Simulation summary

Crystal  Case  Method  Remark  N-H bond distance, charge state 0 [Å]  ωe of the N-H stretch, charge state 0 [cm-1]  Anharmonic nitrogen-hydrogen stretching wavenumber, charge 0 [cm-1]  Harmonic ν(N-D) at q = 0 [cm-1]  Anharmonic N–D stretching-mode wavenumber (q = 0) [cm-1]
nitrogen dangling bond with two Si neighbours and one Ga neighbour plus an added H atom, near the interface of Si3N4 grown on the polar faces of Al0.25Ga0.75N  1.4 Å inside a-Si3N4, from interface 1, the metal face (0001) of Al0.25Ga0.75N against Si3N4  DFT-r2SCAN  one site in one model; this method missed its lab check  1.028  3343  3184  2443  2358